{"compound": "TiFe2Pd8", "space_group": "C2/m", "method": "r2SCAN", "nearest neighbours (Fe–Pd) [Å]": 2.61, "nearest neighbours (Ti–Pd) [Å]": 2.67}
{"compound": "AgMg2GeSe4", "space_group": "I-42m", "method": "r²SCAN+rVV10", "nearest neighbours (Ge–Se) [Å]": 2.53, "nearest neighbours (Mg–Se) [Å]": 2.57, "nearest neighbours (Ag–Se) [Å]": 2.64}
{"compound": "K4CaCl6", "space_group": "R-3c", "method": "r²SCAN+rVV10", "nearest neighbours (Ca–Cl) [Å]": 2.70, "nearest neighbours (K–Cl) [Å]": 3.08}
{"compound": "BaSbSe2F", "space_group": "P4/nmm", "method": "r²SCAN+rVV10", "nearest neighbours (Sb–Se) [Å]": 2.52, "nearest neighbours (Ba–F) [Å]": 2.62}